With BEEF-vdW, we obtain for LaYAsSb (R3m) a density of states N(E) averaged over approximately E_F ± 0.4 eV of 0.166 states/eV per atom.
Calculations on ScHfTi6 (Amm2) with PBEsol yield a density of states N(E) averaged over approximately E_F ± 0.4 eV of 1.152 states/eV per atom.
Calculations on a Sb-on-P substitution (4-fold site) in Ca2Pt7GaP3 (F222) (1 in 12) with PBEsol (remark: doubtful: it relaxed to a cell whose proportions differ from the given one's by over 8%) yield a density of states N(E) averaged over approximately E_F ± 0.4 eV of 0.352 states/eV per atom.
With PBEsol, we obtain for a neutral Nb vacancy (12-fold site) in Nb3VRu4 (P4/mmm) (32-atom cell) a density of states N(E) averaged over approximately E_F ± 0.4 eV of 0.933 states/eV per atom.
Calculations on Fe2Ir4Pt3 (C2/m) with TM (remark: not the ground state) yield a density of states N(E) averaged over approximately E_F ± 0.4 eV of 1.032 states/eV per atom, a spin polarization P close to the Fermi level of 4.42 % and a highest spin moment of any atom of 2.815 Bohr magnetons.
Calculations on HfAg4 (I4/mmm) with HSE06 yield a density of states N(E) averaged over approximately E_F ± 0.4 eV of 0.474 states/eV per atom.
Calculations on a neutral In vacancy (site 1 of 2) in In2NAs (Pmc2_1) (32-atom cell) with HSE12s yield a density of states N(E) averaged over approximately E_F ± 0.4 eV of 0.231 states/eV per atom.
With r2SCAN+rVV10, we obtain for an Al-on-Fe substitution in HfTaFe4 (F-43m) (1 in 16) a density of states N(E) averaged over approximately E_F ± 0.4 eV of 0.634 states/eV per atom, a spin polarization P close to the Fermi level of 6.21 % and a highest spin moment of any atom of 2.346 Bohr magnetons.
With TM, we obtain for AgSnSiSe4 (C2) a density of states N(E) averaged over approximately E_F ± 0.4 eV of 0.354 states/eV per atom.
Calculations on NbVGe2Sb2 (P4mm) with MS-B86bl yield a density of states N(E) averaged over approximately E_F ± 0.4 eV of 0.284 states/eV per atom.
With HSE06+D3(BJ), we obtain for a neutral Se vacancy in ZrNbSe2Te2 (P2/m) (24-atom cell) a density of states N(E) averaged over approximately E_F ± 0.4 eV of 0.328 states/eV per atom.
Calculations on a Sc-on-Ta substitution (12-fold site) in Ta3B2 (P4/mbm) (1 in 18) with SCAN yield a density of states N(E) averaged over approximately E_F ± 0.4 eV of 0.326 states/eV per atom.
Calculations on a neutral F vacancy (site 2 of 3) in FrAgF5 (C2/m) (28-atom cell) with r2SCAN+SOC (remark: doubtful) yield a density of states N(E) averaged over approximately E_F ± 0.4 eV of 0.193 states/eV per atom.
With SCAN+rVV10, we obtain for a neutral Ba interstitial in BaMoSbO6 (P312) (27-atom cell) a density of states N(E) averaged over approximately E_F ± 0.4 eV of 0.277 states/eV per atom.
Calculations on a Ga-on-Zn substitution (site 2 of 3) in Ca5Zn3 (Fmmm) (1 in 12) with PBEsol yield a density of states N(E) averaged over approximately E_F ± 0.4 eV of 0.901 states/eV per atom.
With TM, we obtain for Sb substituting for Nb in Nb3S4 (P63/m) (1 in 12) a density of states N(E) averaged over approximately E_F ± 0.4 eV of 0.321 states/eV per atom.